CdSnAsSb [Cc], -1% uniaxial strain along [001] by MACE-MPA-0 (machine-learned potential) -> elastic strain energy 0.324 meV atom⁻¹, longitudinal stress in uniaxial tension (+) or compression (−) -0.324 GPa
antiperovskite Ba3SnO, +3.6% biaxial strain in the (110) plane by rSCAN -> elastic strain energy 20.30 meV atom⁻¹, average in-plane stress (tensile positive) 2.757 GPa
1T-vanadium ditelluride [P-3m1], +1.5% biaxial strain in the (0001) plane by LDA (remark: doubtful) -> elastic strain energy 3.805 meV atom⁻¹, average in-plane stress (tensile positive) 1.919 GPa
intermetallic Mg6RhPt5 [Cmmm], -1.5% uniaxial strain along [010] by PET-MAD-S 1.6 (machine-learned potential) -> elastic strain energy 0.621 meV atom⁻¹, longitudinal stress in uniaxial tension (+) or compression (−) -0.976 GPa